Computed values

When K5AuO2Se (P4/mmm, #123) (on the lattice of K5AuO2Te) is calculated with DFT-PBEsol, the lowest zone-center optical phonon frequency (negative if imaginary) is 51.66 cm^-1.
When Zn2InGa (P4/mmm, #123) is calculated with DFT-PBEsol, the lowest zone-center optical phonon frequency (negative if imaginary) is 18.97 cm^-1.
We ran rVV10 on C2HgN2 (I-42d, #122) (at 1 GPa) and found that its lowest zone-center optical phonon frequency (negative if imaginary) is 40.56 cm^-1.
We ran SG4 on ZnHg3Te4 (P-43m, #215) and found that its lowest zone-center optical phonon frequency (negative if imaginary) is 16.74 cm^-1.